Calculated properties

CsCl-type cobalt monosilicide (Pm-3m, #221), +1% axial strain along [111] at fixed cross-section by OFR2 → calculated band gap Eg 0.0 eV